Computed values

According to r2SCAN, Ga3Zr3Sc2 (No. 193) (spin-unpolarized) has a density of 5.84 g/cm³, a cohesive energy of 4.78 eV/atom and a states at Fermi level of 0.822 per eV per atom.
According to r2SCAN, PdYSb2 (No. 129) (spin-unpolarized) has a shear modulus of 30 GPa and a Young's modulus of 79 GPa.